Computed values

double perovskite IrLaBa<sub>2</sub>O<sub>6</sub> [R-3, no. 148] was studied in SCAN, where its net magnetic moment μ equals 0.2 μB/atom.